* an isolated pair of neutral Kr and Ta atoms, lowest electronic state found, relative to the separate atoms: scalar-relativistic LDA (remark: not checked against measurements; lacks spin-orbit coupling, which matters here) pair interaction energy at an interatomic distance of 3 Å -0.127 eV, pair interaction energy at an interatomic distance of 3.25 Å -0.128 eV, pair interaction energy at an interatomic distance of 3.5 Å -0.115 eV
* isolated F⁰–Si⁰ atom pair, zero of energy at infinitely separated atoms, lowest electronic state obtained: scalar-relativistic LDA (remark: not checked against measurements) pair interaction energy at an interatomic distance of 0.1 Å 9471.8 eV, pair interaction energy at an interatomic distance of 0.125 Å 6649.5 eV, pair interaction energy at an interatomic distance of 0.15 Å 4916.2 eV, pair interaction energy at an interatomic distance of 0.2 Å 2953.6 eV, pair interaction energy at an interatomic distance of 0.25 Å 1887.4 eV, pair interaction energy at an interatomic distance of 0.3 Å 1249.3 eV